DFT results

r²SCAN predicts that a substitutional Al impurity at the Pb site (site 2 of 2) in Pb2TiSnO6 (space group R3) (sublattice concentration 1/8) has a computed maximum bandgap in the neighbourhood of the Fermi energy of 2.750 eV and a computed energy gap between occupied and unoccupied states of 0.202 eV.
r²SCAN predicts that a neutral Ta antisite on the Co site (site 3 of 3) in TaMoCo4 (space group C2/m) (pure-element reservoirs, 36-atom supercell) has a formation enthalpy of 0.21 eV.
HISS predicts that the (001) surface plane of V10Mn (space group C2/m) (9.7 Å slab) has a work function φ of 3.89 eV.
GGA-PBEsol gives the (010) surface plane of Hf3Mo2Pd (space group Cmmm) (13.7 Å slab) a N(E) within ~0.2 eV of EF of 1.016 states/eV per atom.
r2SCAN+rVV10 gives a substitutional Ir impurity at the Co site in V6RhCo (space group Pm-3) (sublattice concentration 1/4) a ΔE_sub of -1.58 eV.
r2SCAN-L predicts that Hf4NiSn (space group P4/mcc) has a N(E) within ~0.4 eV of EF of 1.070 states/eV per atom.
HSE predicts that the (10-10) surface plane of GaAl2C (space group P63/mmc) (13.2 Å slab) has a work function φ of 3.90 eV.
TASK gives the (11-20) surface plane of Mg2Cd3SeTe4 (space group R3m) (9.0 Å slab) a computed direct gap Eg,dir of 2.897 eV.
r²SCAN gives a neutral Ba vacancy (site 2 of 3) in Ba3CaTe4 (space group P2/c) (32-atom cell) (remark: doubtful: the moment doesn't fit the electron count, so bands are partly filled on this k-mesh) a total magnetic moment per cell of 1.519 μ_B and a maximum local spin moment of 0.176 μ_B.
optB88-vdW gives a neutral vanadium vacancy (site 1 of 2) in CaHfV2O8 (space group I-4m2) (36-site supercell) a computed maximum bandgap in the neighbourhood of the Fermi energy of 1.398 eV and a computed energy gap between occupied and unoccupied states of 0.257 eV.
r²SCAN predicts that the (010) surface plane of Ba2CaF6 (space group Immm) (11.9 Å slab) has a CBM depth below vacuum of 2.73 eV.
rev-vdW-DF2 predicts that a substitutional Cu impurity at the Mo site in A15 Mo3Sn (space group Pm-3n) (sublattice concentration 1/24) has a N(E) within ~0.4 eV of EF of 0.594 states/eV per atom.
GGA-PBEsol gives Cd2V2O7 (space group C2/m) an average bond length from Cd to its 6 closest atoms of 2.296 Å.
GGA-PBEsol predicts that the (0001) surface of CoNi3Cu2 (space group P-3m1) (6.1 Å film) has a surface energy σ of 2.46 J/m^2.
HSEsol gives a (110) film of Zr4N (about 11 Å thick, with Hf for the outermost Zr) (remark: doubtful: this k-mesh is coarse for a metal) a work function φ of 3.21 eV.
HSE gives ordered GeSe0.625S0.375 (space group Cm) (remark: doubtful: it includes the strain energy of another functional's geometry) a formation energy from the elements of -0.16 eV atom⁻¹.